the gas-phase dissociative electron attachment e⁻ + Mg(EtCp)(OH) → Mg(EtCp)⁻ + OH by r²SCAN-D4//ωB97X-D3(BJ) (remark: not checked against measurements) → 0 K thermochemical limit for the reaction 3.63 eV
gas-phase dissociative electron attachment e⁻ + WO2(NEt2)2 → WO2(NEt2)⁻ + NEt2 by B2GP-PLYP-D3(BJ)//ωB97X-D3(BJ) (remark: not checked against measurements) → 0 K thermochemical limit for the reaction 2.40 eV
gas-phase dissociative ionization e⁻ + AlMe3(py) → AlMe3⁺ + pyridine + 2 e⁻, py: pyridine by CCSD(T)//ωB97X-D3(BJ) (remark: not checked against measurements) → 0 K thermochemical limit for the reaction 10.12 eV
gas-phase dissociative electron attachment e⁻ + P(NHMe)3 → P(NHMe)2 + NHMe⁻ by r²SCAN-D4//ωB97X-D3(BJ) (remark: not checked against measurements) → 0 K thermochemical limit for the reaction 2.71 eV
reaction MoCl5(NH2)(g) + e⁻ → MoCl5(g) + NH2⁻(g) by CCSD(T)//ωB97X-D3(BJ) (remark: not checked against measurements; some of this molecule's thresholds have a large triples correction) → 0 K thermochemical limit for the reaction 0.90 eV
gas-phase dissociative ionization e⁻ + Hf(NMe2)3(SMe) → Hf(NMe2)3 + SMe⁺ (rearranged) + 2 e⁻ by ωB97M-V//ωB97X-D3(BJ) (remark: not checked against measurements) → 0 K thermochemical limit for the reaction 12.00 eV
gas-phase dissociative electron attachment e⁻ + AlCl2(iPr-amd) → AlCl(iPr-amd)⁻ + Cl, iPr-amd: N,N'-diisopropylacetamidinato by B2GP-PLYP-D3(BJ)//ωB97X-D3(BJ) (remark: not checked against measurements) → 0 K thermochemical limit for the reaction 4.52 eV
gas-phase dissociative electron attachment e⁻ + Pt(MeCp)Me2(NH2) → Pt(MeCp)Me(NH2) + CH3⁻ by ωB97M-V//ωB97X-D3(BJ) (remark: not checked against measurements) → 0 K thermochemical limit for the reaction 1.82 eV
the gas-phase dissociative ionization e⁻ + SiF3(NEt2) → SiF3 + NEt2⁺ (rearranged) + 2 e⁻ by CCSD(T)//ωB97X-D3(BJ) (remark: not checked against measurements) → 0 K thermochemical limit for the reaction 9.70 eV
gas-phase dissociative ionization e⁻ + CoCp(CO)(py) → CoCp(CO)⁺ + pyridine + 2 e⁻, py: pyridine by r²SCAN-D4//ωB97X-D3(BJ) (remark: not checked against measurements; a ground state's spin is unsure) → 0 K thermochemical limit for the reaction 8.24 eV
gas-phase ion-pair formation e⁻ + AlCl2(NMe2) → AlCl2⁻ + NMe2⁺ (rearranged) + e⁻ by CCSD(T)//ωB97X-D3(BJ) (remark: not checked against measurements) → 0 K thermochemical limit for the reaction 7.46 eV
the gas-phase dissociative electron attachment e⁻ + B(NH2)(NHtBu)2 → B(NH2)(NHtBu) + NHtBu⁻ by r²SCAN-D4//ωB97X-D3(BJ) (remark: not checked against measurements) → 0 K thermochemical limit for the reaction 3.91 eV
gas-phase dissociative ionization e⁻ + SiMe2(NMe2) → SiMe2 + NMe2⁺ (rearranged) + 2 e⁻ by ωB97M-V//ωB97X-D3(BJ) (remark: not checked against measurements) → 0 K thermochemical limit for the reaction 8.53 eV
gas-phase dissociative ionization e⁻ + Ni(CO)2(NCMe) → Ni(CO)2⁺ + MeCN + 2 e⁻, NCMe: acetonitrile by r²SCAN-D4//ωB97X-D3(BJ) (remark: not checked against measurements) → 0 K thermochemical limit for the reaction 9.60 eV
gas-phase dissociative electron attachment e⁻ + Pt(NH2)(acac) → Pt(acac) + NH2⁻, acac: acetylacetonato by PBE0-D3(BJ)//ωB97X-D3(BJ) (remark: not checked against measurements) → 0 K thermochemical limit for the reaction 3.06 eV
the gas-phase dissociative electron attachment e⁻ + GaMe2(SiMe3) → GaMe2 + SiMe3⁻ by CCSD(T)//ωB97X-D3(BJ) (remark: not checked against measurements) → 0 K thermochemical limit for the reaction 2.09 eV
the gas-phase dissociative ionization e⁻ + PdCl2(tmeda) → PdCl2⁺ + tmeda + 2 e⁻, tmeda: tetramethylethylenediamine by B2GP-PLYP-D3(BJ)//ωB97X-D3(BJ) (remark: not checked against measurements) → 0 K thermochemical limit for the reaction 14.21 eV
gas-phase dissociative ionization e⁻ + La(SiMe3)Cl2 → LaCl2 + SiMe3⁺ + 2 e⁻ by PBE0-D3(BJ)//ωB97X-D3(BJ) (remark: not checked against measurements) → 0 K thermochemical limit for the reaction 8.49 eV
gas-phase ion-pair formation e⁻ + BCl(NMe2)2 → BCl(NMe2)⁻ + NMe2⁺ (rearranged) + e⁻ by CCSD(T)//ωB97X-D3(BJ) (remark: not checked against measurements) → 0 K thermochemical limit for the reaction 9.91 eV
gas-phase electron-impact dissociative ionization e + Mn(CF3)(CO)5 → Mn(CO)5⁺ + CF3 + 2e by r²SCAN-D4//ωB97X-D3(BJ) (remark: not checked against measurements) → 0 K thermochemical limit for the reaction 10.13 eV
the gas-phase dissociative electron attachment e⁻ + AsCl2(OiPr) → AsCl2 + OiPr⁻ by PBE0-D3(BJ)//ωB97X-D3(BJ) (remark: not checked against measurements) → 0 K thermochemical limit for the reaction 1.47 eV
gas-phase channel e⁻ + MoCl5·C5H5N → MoCl4·C5H5N + Cl⁺ + 2 e⁻, py: pyridine by PBE0-D3(BJ)//ωB97X-D3(BJ) (remark: not checked against measurements) → 0 K thermochemical limit for the reaction 14.83 eV
gas-phase dissociative ionization e⁻ + Rh(NMe2) → Rh + NMe2⁺ (rearranged) + 2 e⁻ by ωB97M-V//ωB97X-D3(BJ) (remark: not checked against measurements; a ground state's spin is unsure; an atom's spin-orbit lowering may be too small) → 0 K thermochemical limit for the reaction 8.06 eV
gas-phase dissociative electron attachment e⁻ + Ga(NH2)(NHtBu)2 → Ga(NHtBu)2 + NH2⁻ by r²SCAN-D4//ωB97X-D3(BJ) (remark: not checked against measurements) → 0 K thermochemical limit for the reaction 2.96 eV
gas-phase dissociative ionization e⁻ + TeMe(NHtBu) → TeMe⁺ + NHtBu + 2 e⁻ by ωB97M-V//ωB97X-D3(BJ) (remark: not checked against measurements) → 0 K thermochemical limit for the reaction 10.36 eV
gas-phase dissociative electron attachment e⁻ + SnEt2Cl → SnEt2 + Cl⁻ by CCSD(T)//ωB97X-D3(BJ) (remark: not checked against measurements) → 0 K thermochemical limit for the reaction -0.51 eV
gas-phase dissociative electron attachment e⁻ + SbMe2(NiPr2) → SbMe(NiPr2)⁻ + CH3 by r²SCAN-D4//ωB97X-D3(BJ) (remark: not checked against measurements) → 0 K thermochemical limit for the reaction 1.30 eV
the gas-phase dissociative electron attachment e⁻ + NbF5(PMe3) → NbF4(PMe3) + F⁻ by B2GP-PLYP-D3(BJ)//ωB97X-D3(BJ) (remark: not checked against measurements) → 0 K thermochemical limit for the reaction 2.07 eV
gas-phase dissociative ionization e⁻ + Pt(CO)3(PMe3) → Pt(CO)3 + PMe3⁺ + 2 e⁻ by B2GP-PLYP-D3(BJ)//ωB97X-D3(BJ) (remark: not checked against measurements) → 0 K thermochemical limit for the reaction 9.13 eV
the gas-phase dissociative electron attachment e⁻ + Ti(NMe2)3(SMe) → Ti(NMe2)2(SMe) + NMe2⁻ by B2GP-PLYP-D3(BJ)//ωB97X-D3(BJ) (remark: not checked against measurements) → 0 K thermochemical limit for the reaction 3.24 eV
gas-phase dissociative ionization e⁻ + TiH(iPr)3 → TiH(iPr)2 + iPr⁺ + 2 e⁻ by B2GP-PLYP-D3(BJ)//ωB97X-D3(BJ) (remark: not checked against measurements) → 0 K thermochemical limit for the reaction 9.85 eV
the gas-phase dissociative ionization e⁻ + ZrH(vinyl)3 → ZrH(vinyl)2⁺ + C2H3 + 2 e⁻ by B2GP-PLYP-D3(BJ)//ωB97X-D3(BJ) (remark: not checked against measurements) → 0 K thermochemical limit for the reaction 9.68 eV